We ran r²SCAN on the (11-20) surface of Al2GaB2As5 [R3m] (3.8 Å film) and found that its surface energy γ is 0.5 J m-2.
We ran r²SCAN on Zr replacing Ti (Zr_Ti) (site 1 of 2) in MoTi4C5 [R-3m] (25% Zr) and found that its lattice parameter a is 3.116 Å, its c-axis length is 38.28 Å, its average bond length at the dopant site (6 nearest neighbors) is 2.291 Å and its relative change in volume per atom is 5.684 %.